DFT results

Chlorine atoms randomly occupying carbon lattice sites in tantalum carbide (TaC) in Fm-3m, no. 225 (12.0 defects per 100 lattice sites, i.e. 24% of the C sublattice) was studied in DFT-PBEsol (remark: the lattice partly rebuilt itself on relaxing; a cell changed shape, which a film might not allow; not fully relaxed), where its typical Cl–Cl NN distance equals 2.90 Å, its typical d_NN(Cl→C) equals 3.01 Å, its typical d_NN(Cl→Ta) equals 2.46 Å, its typical C–C NN distance equals 3.11 Å, its typical d_NN(C→Ta) equals 2.10 Å and its typical Ta–Ta NN distance equals 2.88 Å.
Within DFT-PBEsol, chlorine atoms randomly occupying ruthenium lattice sites in ruthenium aluminide (RuAl) in Pm-3m, no. 221 (11.8 defects per 100 lattice sites, i.e. 24% of the Ru sublattice) (remark: the lattice partly rebuilt itself on relaxing) is found to have a typical Cl–Cl NN distance of 2.92 Å, a typical d_NN(Cl→Ru) of 2.48 Å, a typical d_NN(Cl→Al) of 2.36 Å, a typical Ru–Ru NN distance of 2.97 Å, a typical d_NN(Ru→Al) of 2.48 Å and a typical Al–Al NN distance of 2.77 Å.
Within DFT-PBEsol, chlorine atoms randomly occupying nitrogen lattice sites in ditungsten nitride (W2N) in I41/amd, no. 141 (6.2 defects per 100 lattice sites, i.e. 19% of the N sublattice) (remark: the lattice partly rebuilt itself on relaxing; a cell changed shape, which a film might not allow; not fully relaxed) is found to have a typical Cl–Cl NN distance of 3.62 Å, a typical d_NN(Cl→N) of 2.69 Å, a typical d_NN(Cl→W) of 2.32 Å, a typical N–N NN distance of 2.78 Å, a typical d_NN(N→W) of 2.06 Å and a typical W–W NN distance of 2.67 Å.